Formula; Symmetry; System; Theory; N(E) within ~0.2 eV of E_F [states/eV per atom]
Sc6Ru5Ag; Immm; (001) surface, 20.2 Å film; DFT (LDA); 0.651
Y₂InN (001); Cmcm; 9.6-Å-thick slab; DFT-r2SCAN; 0.546